First-principles data

Formula  Symmetry  System  Functional  Result
KInBr<sub>4</sub> (potassium tetrabromoindate)  Pnna  -  r2SCAN+rVV10  bulk elastic modulus 14 GPa
Ti5Ni2Ge  I4/mcm  -  r2SCAN meta-GGA  formation energy -0.39 eV/atom
TcI<sub>3</sub>Br  P2<sub>1</sub>/m  -  r2SCAN+rVV10  total magnetic moment per atom 0.00 μB/atom
Y3(BO3)S3  P-1  -  r2SCAN meta-GGA  formation energy relative to the convex hull 15 meV per atom; cohesive energy E<sub>c</sub> 6.47 eV/atom; theoretical density 4.27 g/cc
CrZnAl2  I-4m2  -  r2SCAN meta-GGA  σ<sub>abs</sub>/V for a small spherical nanoparticle in water at λ = 400–700 nm 12 μm²/μm³; σ<sub>abs</sub>/V for a small spherical nanoparticle in water at λ = 700–1350 nm 6.6 μm²/μm³
Hf3NbAl8  R3m  -  r2SCAN meta-GGA  unscreened Drude plasma energy 3.26 eV; lowest-energy plasmon 17.20 eV; solar absorptivity of the opaque material 43 %; daylight transmittance of a 10 nm film 16 %; hyperbolic bandwidth 0.00 eV; mean imaginary dielectric constant ε₂ due to interband transitions at wavelengths of 800 to 2500 nm 36
InUCl<sub>6</sub>  R-3  -  r2SCAN+U  electron eff. mass (ab plane) 23 mₑ; conduction-band effective mass along c 36 mₑ
BaCaZnSn  F-43m  recoil-free γ-ray resonance absorption by tin-119  r2SCAN meta-GGA  isomer shift (IS) at the Sn site relative to CaSnO<sub>3</sub> or SnO<sub>2</sub> 2.06 mm/s; Sn quadrupole splitting 0.00 mm/s